## Cs₂HF (R3̄m)
r2SCAN+rVV10 results
electron effective mass m*: 0.71 m_e

## FeCo2B (Pnma)
DFT (r2SCAN) results
volume: 9.5 Å^3/atom

## AgSeO₃ (C2/m)
r2SCAN+rVV10 results
heat of formation: -0.56 eV per atom

## ZnAgBaSb₂ (I4̄m2)
r2SCAN+rVV10 results
average Bader volume of Ba: 28.3 Å³
average Bader volume of Ag: 22.3 Å³
average Bader volume of Zn: 17.6 Å³
average Bader volume of Sb: 33.5 Å³

## ZnMg₂Ca₃ (P4/mmm)
DFT (r2SCAN) results
free-carrier plasma frequency: 5.19 eV
square root of the mean-square Fermi velocity: 6.40 ×10⁵ m/s
ρ0λ product: 12.8 ×10⁻¹⁶ Ω m²
lowest free-carrier plasma energy: 5.09 eV
max. plasma freq.: 5.40 eV
ρλ along the most favorable axis: 12.1 ×10⁻¹⁶ Ω m²

## SnAgPu (P6₃/mmc)
DFT (r2SCAN) results
ε2^inter(3 eV): 11
ε2^inter(5 eV): 9.1

## K2SCl6 (Fm-3m)
r2SCAN+rVV10 results
heat of formation: -1.25 eV per atom

## SnTi₄C₂As (P6̄m2)
DFT (r2SCAN) results
average Bader volume of Ti: 9.4 Å³
average Bader volume of Sn: 26.3 Å³
average Bader volume of C: 13.9 Å³
average Bader volume of As: 20.9 Å³

## IrK₂CsO₂ (Pnnm)
r2SCAN+rVV10 results
energy offset ΔE to the next same-spin valence band: 0.00 eV

## holmium oxide (Ia3̄)
r2SCAN shifted to the HSE06 gap results
energy at which direct absorption first reaches 10 per micrometre: 6.46 eV
coefficient of direct absorption for 589 nm light: 0.00 per μm
ideal solar cell efficiency η (thickness L = 0.5 μm, direct absorption): 0.0 %

## Al₂Pd₄Mg₃ (P3̄m1)
DFT (r2SCAN) results
Pd–Al nearest-neighbor distance: 2.64 angstrom
Mg–Pd nearest-neighbor distance: 2.66 angstrom

## Y2Br2Cl (C2/m)
r2SCAN+rVV10 results
chlorine electric field gradient (Vzz): -2.69 ×10²¹ V/m²
electric field gradient asymmetry η at the chlorine nucleus: 0.95
magnitude of the Cl quadrupole coupling constant: 5.31 MHz
frequency of the uppermost Cl NQR line: 3.02 MHz

## Na₃SeO₄F (P4̄3m)
DFT (r2SCAN) results
average Bader volume of Na: 8.9 Å³
average Bader volume of Se: 8.7 Å³
average Bader volume of O: 17.8 Å³
average Bader volume of F: 18.3 Å³

## NiTaSe₅ (Cmcm)
r2SCAN+rVV10 results
reflectance at 450 nm: 36 %
reflectance at 550 nm: 48 %
reflectance at 633 nm: 49 %
reflectance at 650 nm: 48 %

## NaLiO (P4/nmm)
DFT (r2SCAN) results
sodium electric field gradient (Vzz): -0.101 ×10²¹ V/m²
electric field gradient asymmetry η at the sodium nucleus: 0.00
magnitude of the Na quadrupole coupling constant: 0.255 MHz
frequency of the uppermost Na NQR line: 0.127 MHz
lithium electric field gradient (Vzz): 0.055 ×10²¹ V/m²
electric field gradient asymmetry η at the lithium nucleus: 0.00

## AuPd₆Cr₂ (Fmmm)
DFT (r2SCAN) results
volume: 15.0 Å^3/atom

## C₁₀H₁₂Cl₂CuO₆ (C2/c)
r2SCAN+rVV10 results
bulk elastic modulus: 25 GPa

## Cs2U2W2O13 (P-1)
DFT (r2SCAN) results
bulk elastic modulus: 34 GPa

## Ni3Pt (I4/mmm)
DFT (r2SCAN) results
d ln μ/d ln V of the magnetic moment μ: 0.73
bulk modulus: 225 GPa

## scandium phosphate (Cmcm)
DFT (r2SCAN) results
K/G: 1.56
longitudinal wave speed cL: 7.59 km s⁻¹
transverse sound velocity: 4.46 km s⁻¹
mean acoustic wave velocity: 4.94 km s⁻¹
TD: 646 K
minimum lattice thermal conductivity κ_min: 1.8 W/mK

## CrGaSe₃ (P2₁/m)
r2SCAN+rVV10 shifted to the HSE06 gap results
calculated onset energy in excess of the band gap Eg: 0.33 eV
energy at which direct absorption first reaches 10 per micrometre: 2.40 eV
coefficient of direct absorption for 589 nm light: 5.1 per μm
ideal solar cell efficiency η (thickness L = 0.5 μm, direct absorption): 21.5 %

## Tl₃Gd (Pm3̄m)
DFT (r2SCAN) results
average Bader volume of Gd: 20.2 Å³
average Bader volume of Tl: 29.0 Å³

## Mn2PdN (R-3m)
DFT (r2SCAN) results
free-carrier plasma frequency: 2.60 eV
square root of the mean-square Fermi velocity: 3.46 ×10⁵ m/s
ρ0λ product: 28.1 ×10⁻¹⁶ Ω m²
lowest free-carrier plasma energy: 2.16 eV
max. plasma freq.: 2.80 eV
ρλ along the most favorable axis: 25.5 ×10⁻¹⁶ Ω m²

## Zn₂PdZr₂ (P4/mbm)
DFT (r2SCAN) results
L* value: 77
CIELAB a*: 1
CIELAB b*: 6
CIELAB chroma C*: 6